When a free-standing (100) film of 6 cation layers cut from polar orthorhombic (Pca21) ZrO2 (polar axis c, 1×2 cell, bare, doped with 1 Al for Zr and 1 F for O per 51 Å² cell, dopants in the outermost cation layer) is calculated with r2SCAN on r2SCAN+rVV10 geometries (remark: the same calculation in r2SCAN+rVV10 missed its lab check; the doped film is only metastable; the doped film is only metastable with the dopants in the middle), the energy change on moving Al from the slab center to the given site (negative if downhill) is -1.366 eV per Al.